Simulation summary

HISS predicts that a substitutional Bi impurity complexed with a substitutional S impurity (BiGe–SGe) in diamond-cubic Ge (Fd-3m) (net spin 0 μB at charge +1 and 1 μB at charge 0) (remark: it has rearranged away from the named sites; one charge is never the lowest (negative U)) has a mass-weighted displacement ΔQ between charge states +1 and 0 of 3.99 amu^½ Å and a largest shift in atomic position between the relaxed +1 and 0 charge states of 0.27 Å. hybrid DFT (HSE06) predicts that O vacancy near the amorphous ZrO2/amorphous SiO2 interface (5.6 Å into the amorphous SiO2 from interface 2, at a site bonded to 2 Si) (remark: one site in one model; a metastable level; includes a wider rearrangement of the stack; this method missed its lab check; includes rebonding) has a mass-weighted displacement ΔQ between charge states +1 and 0 of 18.0 amu^½ Å. HISS predicts that a vacancy of Al next to a vacancy of N in wurtzite AlN (P63mc) (net spin 1 μB at charge -1 and 0 μB at charge -2) has a mass-weighted displacement ΔQ between charge states -1 and -2 of 2.28 amu^½ Å and a largest shift in atomic position between the relaxed -1 and -2 charge states of 0.31 Å. hybrid DFT (HSE06) gives interstitial H near the interface of SiO2 on the polar faces of 4H-SiC (model 3) (3.1 Å into the amorphous SiO2 from interface 1, the Si face, (0001), of 4H-SiC against SiO2, bonded to 1 O at charge +1, bonded to 1 Si at charge -1) (remark: one site in one model; its depth differs with its charge; this method missed its lab check; includes rebonding) a mass-weighted displacement ΔQ between charge states +1 and -1 of 10.3 amu^½ Å. hybrid DFT (HSE06) predicts that a Se-for-O substitution (SeO) in monoclinic ZrO2 (P2_1/c) (on the O site with 3 Zr neighbours at a mean 2.09 Å, net spin 0 μB at charge +8 and 1 μB at charge +7) (remark: it has rearranged away from the named sites; one charge is never the lowest (negative U); an unsure charge correction) has a mass-weighted displacement ΔQ between charge states +8 and +7 of 4.86 amu^½ Å and a largest shift in atomic position between the relaxed +8 and +7 charge states of 0.57 Å. hybrid DFT (HSE06) gives a substitutional Li impurity (LiC) in cubic C (Fd-3m) (net spin 1 μB at charge -2 and 0 μB at charge -3) (remark: an unsure charge correction) a mass-weighted displacement ΔQ between charge states -2 and -3 of 0.57 amu^½ Å and a largest shift in atomic position between the relaxed -2 and -3 charge states of 0.15 Å. DFT (r2SCAN) predicts that a Hf-for-In substitution complexed with an interstitial F atom (Hf_In–F_i) in monoclinic InGaZnO4 (P2/m) (with its cations ordered, on the In site with 6 O neighbours at a mean 2.19 Å, net spin 0 μB at charge +2 and 1 μB at charge +1) (remark: the same atoms are lower as another defect; one charge would lose its carrier to a band) has a mass-weighted displacement ΔQ between charge states +2 and +1 of 5.03 amu^½ Å and a largest shift in atomic position between the relaxed +2 and +1 charge states of 0.60 Å. hybrid DFT (HSE06) predicts that a Li-for-Be substitution (LiBe) in wurtzite BeO (P6_3mc) (net spin 2 μB at charge +1 and 1 μB at charge 0) has a mass-weighted displacement ΔQ between charge states +1 and 0 of 1.00 amu^½ Å and a largest shift in atomic position between the relaxed +1 and 0 charge states of 0.15 Å. hybrid DFT (HSE06) gives a vacancy of Ga next to interstitial H in β-Ga2O3 (C2/m) (on the Ga site with 4 O neighbours at a mean 1.84 Å, net spin 1 μB at charge +1 and 2 μB at charge 0, in a metastable form at charge +1) (remark: may be a broken-symmetry spin state; one charge is never the lowest (negative U); the spin is unsure) a mass-weighted displacement ΔQ between charge states +1 and 0 of 2.45 amu^½ Å and a largest shift in atomic position between the relaxed +1 and 0 charge states of 0.18 Å. hybrid DFT (HSE06) predicts that interstitial hydrogen close to the interface between Al2O3 and In0.5Ga0.5As(110) (8.0 Å into the In0.5Ga0.5As from interface 2, the lower (110) face of In0.5Ga0.5As against Al2O3, bonded to 1 As at charge +1, bonded to 1 Ga at charge -1) (remark: one site in one model; a metastable level; this method missed its lab check; includes rebonding) has a mass-weighted displacement ΔQ between charge states 0 and -1 of 14.9 amu^½ Å. hybrid DFT (HSE06) gives Sn on In's site next to a vacancy of In in bixbyite In2O3 (Ia-3) (on the In site with 6 O neighbours at a mean 2.18 Å and the In site with 6 O neighbours at a mean 2.19 Å, net spin 2 μB at charge +2 and 1 μB at charge +1) a mass-weighted displacement ΔQ between charge states +2 and +1 of 2.89 amu^½ Å and a largest shift in atomic position between the relaxed +2 and +1 charge states of 0.16 Å. hybrid DFT (HSE06) gives O vacancy close to the GaN(1-100)/SiO2 interface (4.5 Å into the amorphous SiO2 from interface 1, at a site bonded to 2 Si) (remark: one site in one model; a metastable level; not converged with the cell's size; this method missed its lab check; includes rebonding) a mass-weighted displacement ΔQ between charge states +2 and +1 of 13.2 amu^½ Å. HISS gives Tc on Si's site in beta-Si3N4 (P63/m) (net spin 0 μB at charge -3 and 1 μB at charge -4, in a metastable form at charge -4) (remark: one charge is never the lowest (negative U); an unsure charge correction) a mass-weighted displacement ΔQ between charge states -3 and -4 of 2.87 amu^½ Å and a largest shift in atomic position between the relaxed -3 and -4 charge states of 0.27 Å. HISS gives a substitutional Al impurity complexed with an interstitial C atom (Al_Si–C_i) in Si-I (net spin 1 μB at charge 0 and 0 μB at charge -1, in a metastable form at charge 0) a mass-weighted displacement ΔQ between charge states 0 and -1 of 0.97 amu^½ Å and a largest shift in atomic position between the relaxed 0 and -1 charge states of 0.10 Å. DD-r2SCAN gives a vacancy of O next to a vacancy of O in HfZrO4 (Pc) (on the O site with 2 Hf + 1 Zr neighbours at a mean 2.11 Å and the O site with 2 Hf + 2 Zr neighbours at a mean 2.19 Å, net spin 0 μB at charge +2 and 1 μB at charge +1) a mass-weighted displacement ΔQ between charge states +2 and +1 of 3.72 amu^½ Å and a largest shift in atomic position between the relaxed +2 and +1 charge states of 0.34 Å. hybrid DFT (HSE06) gives an As-for-Si substitution complexed with a vanadium-for-Si substitution in 4H-SiC (on the hexagonal site of Si and the quasi-cubic site of Si, net spin 0 μB at charge +2 and 1 μB at charge +1) (remark: the pair isn't bound at some charges) a mass-weighted displacement ΔQ between charge states +2 and +1 of 0.64 amu^½ Å and a largest shift in atomic position between the relaxed +2 and +1 charge states of 0.06 Å. HISS gives a Cd-for-Ga substitution complexed with a Cd-for-Ga substitution (CdGa–CdGa) in wurtzite GaN (P6_3mc) (net spin 1 μB at charge -1 and 0 μB at charge -2) (remark: the pair isn't bound at some charges) a mass-weighted displacement ΔQ between charge states -1 and -2 of 1.61 amu^½ Å and a largest shift in atomic position between the relaxed -1 and -2 charge states of 0.08 Å. hybrid DFT (HSE06) gives a Ga vacancy near the interface of Al2O3 on Ga-terminated GaAs(001) (3.2 Å into the GaAs from interface 1, the upper cation-terminated (001) face of GaAs against Al2O3, at a site bonded to 4 As) (remark: one site in one model; includes a wider rearrangement of the stack; the defect moves or rebonds away from this site; not converged with the cell's size; this method missed its lab check; includes rebonding) a mass-weighted displacement ΔQ between charge states +1 and -3 of 30.9 amu^½ Å. DFT (r2SCAN) predicts that Nb on Hf's site next to interstitial H in monoclinic HfO2 (P21/c) (net spin 1 μB at charge -1 and 2 μB at charge -2, in a metastable form at charge -1) (remark: the pair isn't bound at some charges) has a mass-weighted displacement ΔQ between charge states -1 and -2 of 1.60 amu^½ Å and a largest shift in atomic position between the relaxed -1 and -2 charge states of 0.13 Å. hybrid DFT (HSE06) gives interstitial H near the interface of GeO2 on Ge(111) (6.2 Å into the Ge from interface 1, bonded to 2 Ge at charge +1, bonded to 1 Ge at charge -1) (remark: one site in one model; this method missed its lab check; includes rebonding) a mass-weighted displacement ΔQ between charge states +1 and -1 of 9.9 amu^½ Å. DFT (r2SCAN) predicts that Hg on Ti's site in rutile TiO2 (P42/mnm) (net spin 1 μB at charge +1 and 0 μB at charge 0) (remark: one charge is never the lowest (negative U); depends on the cell's size) has a mass-weighted displacement ΔQ between charge states +1 and 0 of 1.96 amu^½ Å and a largest shift in atomic position between the relaxed +1 and 0 charge states of 0.14 Å. hybrid DFT (HSE06) predicts that interstitial oxygen close to the interface between Al2O3 and GaN(0001) (2.9 Å into the amorphous Al2O3 from interface 2, the N face, (000-1), of GaN against Al2O3, bonded to 2 Al + 1 O at charge 0, bonded to 4 Al at charge -2) (remark: one site in one model; its depth differs with its charge; this method missed its lab check; includes rebonding) has a mass-weighted displacement ΔQ between charge states 0 and -2 of 16.1 amu^½ Å. HSE06+D3(BJ) gives an O vacancy near the interface of amorphous Al2O3 on monolayer MoS2 (6.3 Å into the amorphous Al2O3 from interface 2, at a site bonded to 3 Al) (remark: one site in one model; one charge is only metastable; includes a wider rearrangement of the stack; not converged with the cell's size; a lower structure may be missing; this method missed its lab check; includes rebonding) a mass-weighted displacement ΔQ between charge states +2 and 0 of 14.7 amu^½ Å. hybrid DFT (HSE06) predicts that Fe on B's site in cubic BAs (F-43m) (net spin 5 μB at charge 0 and 4 μB at charge -1) (remark: the spin is unsure) has a mass-weighted displacement ΔQ between charge states 0 and -1 of 0.51 amu^½ Å and a largest shift in atomic position between the relaxed 0 and -1 charge states of 0.02 Å.